crystal	system	method	remark	0 K bond dissociation energy [eV]
splitting of a free SOCl molecule into neutral SO and Cl fragments	-	CCSD(T)//ωB97X-D3(BJ)	not checked against measurements	2.26
gas-phase dissociation AsMe2(iPr) → AsMe(iPr) + CH3	-	B2GP-PLYP-D3(BJ)//ωB97X-D3(BJ)	not checked against measurements	2.71
gas-phase dissociation SnCl3(OEt) → SnCl2(OEt) + Cl	-	B2GP-PLYP-D3(BJ)//ωB97X-D3(BJ)	not checked against measurements	3.53
the gas-phase dissociation AlOCl2 → AlOCl + Cl	-	ωB97M-V//ωB97X-D3(BJ)	not checked against measurements	3.32
gas-phase dissociation Me2SO → CH3SO + CH3	parent molecule: dimethyl sulfoxide	ωB97M-V//ωB97X-D3(BJ)	not checked against measurements	2.23
the gas-phase dissociation AsOI → AsI + O	-	r2SCAN-D4//ωB97X-D3(BJ)	not checked against measurements	5.04
the gas-phase dissociation MoO(Me-amd) → Mo(Me-amd) + O	Me-amd: N,N'-dimethylacetamidinato	PBE0-D3(BJ)//ωB97X-D3(BJ)	not checked against measurements	6.97
the gas-phase dissociation SnBr3I → SnBr2I + Br	-	B2GP-PLYP-D3(BJ)//ωB97X-D3(BJ)	not checked against measurements	2.89
splitting of a free IrOCl₂ molecule into neutral IrCl₂ and O fragments	-	ωB97M-V//ωB97X-D3(BJ)	not checked against measurements	3.99
vapor-phase TiCl₃(OSiH₃) splitting into neutral TiCl₃ and SiH₃O fragments	-	ωB97M-V//ωB97X-D3(BJ)	not checked against measurements; unsure, as CCSD(T) disagrees	4.49
unimolecular gas-phase decomposition of Li(OAc) to Li + OAc	-	ωB97M-V//ωB97X-D3(BJ)	not checked against measurements	5.27
the gas-phase dissociation WO2Et2 → W(O)Et2 + O	-	ωB97M-V//ωB97X-D3(BJ)	not checked against measurements; a ground state's spin is unsure	7.54
the gas-phase dissociation GeMe4 → GeMe3 + CH3	-	CCSD(T)//ωB97X-D3(BJ)	not checked against measurements	3.48
the gas-phase dissociation HfF2(OH) → HfF2 + OH	-	CCSD(T)//ωB97X-D3(BJ)	not checked against measurements; the spin-orbit correction may lower a closed shell slightly too much	5.41
splitting of a free CFCl₃ molecule into neutral CFCl₂ and Cl fragments	-	ωB97M-V//ωB97X-D3(BJ)	not checked against measurements	3.24
gas-phase dissociation AlH2(iBu) → AlH(iBu) + H	-	CCSD(T)//ωB97X-D3(BJ)	not checked against measurements	3.60